Simulation summary

Within DFT-r2SCAN, interfacial Pd in the Rh(111)/Si3N4(0001) coincidence interface (beta polymorph of Si3N4) (substituting for Rh 1.2 Å from the interface plane, one solute atom per 1.56 nm², matched at 25:3 surface cells, rotated by 30°, Si3N4 strained by 2% and 2%) (remark: not checked against measurements; an idealized interface, with no sites tried inside the Si3N4) is found to have a segregation energy from a substitutional site in bulk Rh (negative if bound) of -0.17 eV.